Computed values

initially clean Mo(100) with 5.1 F atoms added per nm², recoil ejection of Mo from the surface, Mo kicked along the outward surface normal with 7.082 eV, bonded by 9 Mo-Mo and 1 Mo-F bonds, 1.48 Å beneath the topmost atom, 0.79 nm² supercell, T = 0 K, single trajectory by r2SCAN molecular dynamics => maximum force opposing ejection of the Mo atom 4.86 eV/Å, molybdenum height increase Δh at peak force 0.55 Å, trajectory angle to the surface normal upon detachment of the molybdenum 12 deg, kinetic energy of the outgoing molybdenum atom transverse to the surface normal as it comes free 0.01 eV, kinetic energy in the slab upon escape of the molybdenum atom 0.68 eV, Δr_max of the slab atoms as the ejected Mo comes clear 1.46 Å